Calculated properties

Formula	Symmetry	Case	Functional	Remark	Density of states within about 0.4 eV of the Fermi level [states/eV per atom]
Ni3GaN	Pm-3m	-	LDA	-	0.551
osbornite (titanium nitride)	-	-	rSCAN	-	0.409
NiTi2	Fm-3m	neutral Ni vacancy, 24-atom cell	GGA-PBEsol	-	1.627
NbMoS4	P-6m2	Sb substituting for S (next to 3 Nb), 25% Sb	rVV10	-	0.256
NbTiB4	#164	neutral B monovacancy, simulation box of 54 atoms	LDA	-	0.228
ordered W0.5Mo0.5N	#156	-	LDA	-	0.368
Bi3Pt2	#194	Pb substitutional on Bi (4-fold site), 16.7% Pb-doped	revPBE	-	0.499
NiCoSi4	#166	Mn substitutional on Ni, site fraction 1/4	GGA-PBEsol	-	0.339
TaTiSi4	#13	-	r²SCAN	-	0.267
B1 indium nitride	-	-	PBEsol+SOC	-	0.046
NbTaAs2P2	#8	-	LDA	-	0.134
MoSi4C5	P3m1	neutral Si vacancy (site 1 of 4), 40-atom cell	GGA-PBE	doubtful: the average over energy may be far from the value at the Fermi level itself, and can even change the other way	0.218
Zr2HfCN2	#156	neutral N monovacancy (next to 6 Zr), simulation box of 24 atoms	r²SCAN	-	0.276
Si4Ge3C	#215	-	AM05	-	0.101
W2TaTi	#164	Hf substitutional on Ti (next to 6 Ta and 8 W), 11.1% Hf-doped	GGA-PBEsol	-	0.979
Nb2CS2	-	Sb substituting for Nb in a sheet, 1 in 14	LDA	-	0.293